Computed values

We ran r²SCAN on a (110) slab of orthorhombic Pb$_{2}$SeTe (space group Pmn2$_{1}$) (12.6 Å slab) and found that its ionization potential is 4.74 eV. When the (010) surface of Sr2MgSb2 (space group Cmc21) (8.8 Å film) is calculated with r2SCAN+rVV10, the ionization potential is 3.28 eV. We ran DFT-LDA on a Ge dopant on an As site in a sheet of AsP (6.25% Ge doping) and found that its ionization potential is 5.39 eV. We ran r²SCAN on a (110) slab of orthorhombic Ba$_{2}$N$_{3}$P (space group Cmcm) (5.5 Å slab) and found that its ionization potential is 2.46 eV. We ran r²SCAN on a (11-20) slab of trigonal GeHgSe (space group P3m1) (9.8 Å slab) and found that its ionization potential is 4.74 eV. When a (10-10) slab of trigonal AlCu$_{2}$FeO$_{4}$ (space group P-3m1) (9.8 Å slab) is calculated with HSE (remark: doubtful: this k-mesh is coarse for a metal), the ionization potential is 5.62 eV. When a (010) slab of orthorhombic BiInO$_{3}$ (space group Pna2$_{1}$) (8.4 Å slab) is calculated with r²SCAN, the ionization potential is 5.90 eV. When a (110) slab of monoclinic Se$_{8}$Sn$_{2}$Zr$_{3}$ (space group C2/m) (6.7 Å slab) is calculated with HSE, the ionization potential is 5.59 eV. When ordered Rb0.8K0.2F(1 0 0) surface (space group I4/mmm) (d_slab = 3.9 Å) is calculated with HSE, the ionization potential is 6.99 eV. We ran WC on a (010) slab of monoclinic MgPb$_{2}$Se$_{4}$Sn (space group C2/m) (10.4 Å slab) and found that its ionization potential is 4.38 eV. We ran GGA-PBEsol on a (100) slab of orthorhombic Hg$_{4}$Se$_{2}$Te$_{3}$Zn (space group Imm2) (8.9 Å slab) and found that its ionization potential is 4.99 eV. When the (110) surface of AgAlO2 (space group I-42d) (8.7 Å film) is calculated with BLYP, the ionization potential is 5.74 eV. We ran HISS on a (11-20) slab of trigonal O$_{6}$PtSrTe (space group P312) (5.2 Å slab) and found that its ionization potential is 7.95 eV. We ran r2SCAN+D3(BJ) on a sheet of Sb4STe5 (space group Cm) (1 layer) (remark: doubtful) and found that its ionization potential is 5.01 eV. We ran WC on a (11-20) slab of trigonal GaO$_{3}$Si (space group P-31m) (7.0 Å slab) and found that its ionization potential is 7.26 eV. When a (10-10) slab of 4H-CSi (space group P6$_{3}$mc) (d$_{slab}$ = 5.3 Å, hydrogen termination) is calculated with r²SCAN, the ionization potential is 5.29 eV. We ran vdW-DF2 on a (001) slab of orthorhombic BaCl$_{4}$Zn (space group Pbcn) (6.8 Å slab) and found that its ionization potential is 8.14 eV. When the (11-20) surface of BaMoF6 (space group R-3m) (7.5 Å film) is calculated with HSE, the ionization potential is 6.78 eV. We ran HSEsol on a (110) slab of polar orthorhombic O$_{2}$Zr (3.6 Å slab) and found that its ionization potential is 6.83 eV. When a (010) slab of orthorhombic SSeZr (space group Pnma) (5.8 Å slab) is calculated with GGA-PBEsol, the ionization potential is 4.95 eV. We ran HISS on a (100) slab of tetragonal As$_{3}$Ga$_{5}$Sb$_{2}$ (space group I-4m2) (8.3 Å slab) and found that its ionization potential is 5.23 eV. We ran GGA-PBEsol on the (010) surface of ZrTiO4 (space group P2/c) (5.1 Å film) and found that its ionization potential is 8.06 eV. When a (100) slab of orthorhombic MgSiSr (space group Pnma) (7.7 Å slab) is calculated with HSE, the ionization potential is 3.56 eV. We ran HSE on the (110) surface of Rb2Cd2SSe2 (space group C2/m) (4.1 Å film) and found that its ionization potential is 4.86 eV.